Within LAK on r2SCAN geometries, Se-doped GaN (P63mc, 2.08% of N sites substituted, 9.2×10²⁰ cm⁻³) (non-SOC calculation, ordered array of neutral impurities, host at its undoped r2SCAN lattice constants) (remark: not checked against measurements) is found to have a shift of the valence band edge on doping (aligned at the host's cores) of -0.014 eV, a spectral weight kept by the valence band edge of 98 %, a share of the valence band edge on Se of 1.9 %, a shift of the conduction band edge on doping (aligned at the host's cores) of -0.017 eV, a spectral weight kept by the conduction band edge of 97 % and a share of the conduction band edge on Se of 0.6 %.
Within PBE0-D3(BJ), the gas-phase reaction BeH2 → BeH + H (remark: not checked against measurements) is found to have a bond dissociation enthalpy at 298 K of 371.7 kJ/mol and a reaction entropy at 298 K and 1 bar of 116 J/(mol K).
Within RPBE on rescaled r2SCAN geometries, a pair of Ti atoms, each substituting for Mo, in Mo (Im-3m, #229) (4.47 Å pair in a 108-site cell, parent sites 4.46 Å apart, 2 host atoms common to both first shells) (remark: the same calculation in r2SCAN missed its lab check on indium's pairs in Cu and Ag) is found to have a binding energy (positive if they attract) of -0.042 eV.
dissociative electron capture by gaseous RuHF to give RuF + H⁻ was studied in ωB97M-V//ωB97X-D3(BJ) (remark: not checked against measurements; unsure, as CCSD(T) disagrees; a ground state's spin is unsure), where its thermochemical threshold energy at 0 K equals 1.79 eV.
a two-atom system of uncharged V and Ru in free space (lowest state found, impact parameter b = 0, vs. Ecm) was studied in scalar-relativistic PBE0 (remark: not checked against measurements), where its distance of closest approach (at 1 eV) equals 1.509 Å, its distance of closest approach (at 3 eV) equals 1.459 Å, its distance of closest approach (at 10 eV) equals 1.353 Å, its distance of closest approach (at 30 eV) equals 1.203 Å, its distance of closest approach (at 100 eV) equals 0.993 Å and its distance of closest approach (at 300 eV) equals 0.795 Å.
a single W adatom on Ag(1 ML, pseudomorphic)/Pt(111) was studied in RPBE (remark: the same calculation in r2SCAN+rVV10 missed its lab check on metal adatoms; the added element's arrangement is assumed), where its adsorption energy from the free atom (negative if bound) equals -2.024 eV.
Within r2SCAN+rVV10, AlCl3 adsorbed on GaN(0001), with three Cl for every four top Ga atoms (coverage 0.95 per nm², intact) (remark: not checked against measurements; the slab has an unscreened polarization field; counts from the monomer, though the vapour can be largely dimers) is found to have an adsorption energy (negative if bound) of -0.58 eV.
Within r2SCAN meta-GGA, H_i in a-InGaZnO4 (net charge +1, hydroxide with In–O = 2.09 and 2.27 Å, Zn–O = 2.09 Å, shortest noncovalent H···O distance 1.67 Å) (remark: a learned potential made the glass; this method's wavenumbers just missed their lab check) is found to have a harmonic O-H stretch wavenumber of 3022 cm-1, a O-H bond length of 1.001 Å and a Bader charge of H of 0.62 e.
dissociative electron attachment to gas-phase CHClBrI yielding CClBrI⁻ + H was studied in ωB97M-V//ωB97X-D3(BJ) (remark: not checked against measurements), where its thermochemical threshold energy at 0 K equals 1.69 eV.
one Li atom on defect-free freestanding single-layer GaSe (at the highest point of the minimum-energy path through the sheet) was studied in r2SCAN+rVV10, where its distance from the sheet's mid-plane equals 1.39 Å, its Bader charge of Li equals 0.85 e, its Hirshfeld moment of Li equals 0.03 μB, its net spin moment equals 1 μB, its shortest Li-Ga distance equals 2.37 Å and its shortest Li-Se distance equals 2.43 Å.
A surface Co atom (bonded to 9 Co, and to F and Cl of the adsorbate; 0.2 Å above the adsorbate-free surface's top heavy atom) beside reacted ClF3 (split into Cl (on Co) and 3 × F (on Co)) on bare Co(0001) (coverage 1.19 per nm²) was studied in r2SCAN+rVV10 (remark: other products may be lower), where its shortest bond length Co-Co equals 2.43 Å, its longest bond length Co-Co equals 2.60 Å, its bond length Co-F (to the adsorbate) equals 2.10 Å and its bond length Co-Cl (to the adsorbate) equals 2.41 Å.
The reaction B-N + H2 → B-H + H-N of one molecule with one B-N bond in amorphous SiBCN (hydrogen content 8 at.%, cell composition Si28B24N54C8H10) (at one 1.44 Å bond picked for a low product, with the attacked B bonded to 2 N and 1 C, and the leaving N to 1 H and 2 B at angles of 104° and 114° to the bond) was studied in PBE0-D3(BJ) on r2SCAN+rVV10 geometries (remark: the glass is a bond-switching model; this glass's gap and easiest reactions may be those of defects; a higher saddle may lie on the way), where its computed gap of the cell at Γ (at the transition state) equals 4.11 eV.